{"formula": "orthorhombic Mg2VN3", "sg": "Cmc2_1, orthorhombic", "xc": "HSE06 with spin-orbit coupling", "density-of-states mass of the n side's electrons [mₑ]": 1.53, "calculated excess of its least direct gap over that gap [eV]": 0.36}
{"formula": "cubic antiperovskite Ca3PN", "xc": "HSE06 with spin-orbit coupling", "density-of-states mass of the n side's electrons [mₑ]": 0.67, "calculated excess of its least direct gap over that gap [eV]": 0.00}
{"formula": "Ca2NH", "sg": "Fd-3m", "xc": "HSE06 with spin-orbit coupling", "density-of-states mass of the n side's electrons [mₑ]": 1.10, "calculated excess of its least direct gap over that gap [eV]": 0.03}
{"formula": "monoclinic Ca4SiN4", "sg": "P2_1/c, monoclinic", "xc": "HSE06 with spin-orbit coupling", "density-of-states mass of the n side's electrons [mₑ]": 0.53, "calculated excess of its least direct gap over that gap [eV]": 0.00}
{"formula": "Ca2ZnN2", "sg": "I4/mmm", "xc": "HSE06 with spin-orbit coupling", "density-of-states mass of the n side's electrons [mₑ]": 4.25, "calculated excess of its least direct gap over that gap [eV]": 0.32}
{"formula": "Mg2TaN3", "sg": "Cmc21", "xc": "HSE06 with spin-orbit coupling", "density-of-states mass of the n side's electrons [mₑ]": 1.23, "calculated excess of its least direct gap over that gap [eV]": 0.17}
{"formula": "triclinic K2PbO2", "sg": "P-1, triclinic", "xc": "HSE06 with spin-orbit coupling", "density-of-states mass of the n side's electrons [mₑ]": 0.93, "calculated excess of its least direct gap over that gap [eV]": 0.00}
{"formula": "tetragonal Rb5CuO2S", "sg": "P4/mmm, tetragonal", "xc": "HSE06 with spin-orbit coupling", "density-of-states mass of the n side's electrons [mₑ]": 0.70, "calculated excess of its least direct gap over that gap [eV]": 0.02}
{"formula": "CuZn3InS5", "sg": "P1", "xc": "HSE06 with spin-orbit coupling", "density-of-states mass of the n side's electrons [mₑ]": 0.24, "calculated excess of its least direct gap over that gap [eV]": 0.00}
{"formula": "monoclinic LiInGe2O6", "sg": "C2/c, monoclinic", "xc": "HSE06 with spin-orbit coupling", "density-of-states mass of the n side's electrons [mₑ]": 0.36, "calculated excess of its least direct gap over that gap [eV]": 0.22}
{"formula": "inverse spinel Zn2SnO4", "sg": "Imma, orthorhombic", "xc": "HSE06 with spin-orbit coupling", "density-of-states mass of the n side's electrons [mₑ]": 0.27, "calculated excess of its least direct gap over that gap [eV]": 0.00}
{"formula": "antiperovskite Ca3BiN", "sg": "Pm-3m, cubic", "xc": "HSE06 with spin-orbit coupling", "density-of-states mass of the n side's electrons [mₑ]": 0.52, "calculated excess of its least direct gap over that gap [eV]": 0.00}